Calculated properties

| Compound | Space group | Functional | Mean bond length at the Mn site for 6-fold coordination [Å] |
|---|---|---|---|
| TaMnO₄ | C2/m | DFT (PBE) | 2.045 |
| Mn3ZnF8 | P2/m | DFT (PBE) | 2.149 |